We ran HSEsol on orthorhombic ZrRhNiCu (No. 47) and found that its bulk modulus is 198 GPa.

We ran DD-PBE0+SOC on orthorhombic BaPbLu4O8 (No. 38) (under biaxial strain of -3% in the (001) plane) and found that its calculated smallest direct gap is 4.475 eV.

We ran hybrid DFT (HSE06) on tetragonal CuNiSn4 (No. 123) and found that its energy of formation is -0.1 eV per atom.

We ran hybrid DFT (HSE06) on rhombohedral AlPt2Zn2Ga2 (No. 166) and found that its calculated band gap is 0.0 eV.